r2SCAN+rVV10 predicts that MgAl2Te4 (I-42m) (T/K = 300) has a median phonon MFP for thermal transport of 50 nm, a v_median of heat-carrying phonons of 1.7 km s⁻¹ and a κ-weighted median phonon relaxation time of 25 ps.
r2SCAN gives Gd4Zr3O12 (P-1) (T/K = 600) a median phonon MFP for thermal transport of 29 nm, a v_median of heat-carrying phonons of 3.0 km s⁻¹ and a κ-weighted median phonon relaxation time of 7.1 ps.